Compound & Symmetry & Functional & Remark & net magnetic moment μ [μ_B/atom] \\
\hline
KNb8O14 & Pbam & r²SCAN & the magnetic order is undecided & 0.04 \\
triclinic Sc2Ga5RhO12 & P-1 & r²SCAN & - & 0.00 \\